Calculated properties

r2SCAN meta-GGA gives ZnAlAsTe [Pmn21] a volume of 25.5 Å³/atom.
r2SCAN+rVV10 predicts that TlLa6Te8 [Fm-3m] has a shear modulus of 24 GPa and a Young's modulus of 61 GPa.
r2SCAN+rVV10 predicts that rhombohedral Bi$_{2}$OF$_{4}$ [R$\bar{3}$m] has a formation energy of -2.27 eV/atom.
r2SCAN+rVV10 predicts that Al2WSiON4 [P3m1] has a lattice thermal conductivity along a at 300 K by the Boltzmann equation in r2SCAN of 72.01 W/(m K), a lattice thermal conductivity along b at 300 K by the Boltzmann equation in r2SCAN of 72.01 W/(m K), a lattice thermal conductivity along c at 300 K by the Boltzmann equation in r2SCAN of 3.93 W/(m K), a free path beyond which half of the heat is carried at 300 K by the Boltzmann equation in r2SCAN of 48.4 nm, a mean lattice thermal conductivity with one isotope of each element at 300 K by the Boltzmann equation in r2SCAN of 50.12 W/(m K) and a share of the heat-carrying phonons' scattering that is by four-phonon collisions at 300 K by the Boltzmann equation in r2SCAN of 4.4 %.